Simulation summary

Calculations on GaSiO3 (P-31m) with derived from HSE06 and from an estimate of the branch point (r²SCAN) yield a shifted CNL position E_CNL − E_C of -2.586 eV.

Calculations on Ba2CaP2 (P2_1/c) with derived from HSE06 and from an estimate of the branch point (r²SCAN+rVV10) yield a shifted CNL position E_CNL − E_C of -1.017 eV.

Calculations on ordered ZnSe0.8S0.2 (R3m) with derived from HSE06 and from an estimate of the branch point (r²SCAN) yield a shifted CNL position E_CNL − E_C of -0.951 eV.

Calculations on silicon monotelluride (Cmc2_1) with derived from HSE06 and from an estimate of the branch point (r²SCAN+rVV10) yield a shifted CNL position E_CNL − E_C of -0.972 eV.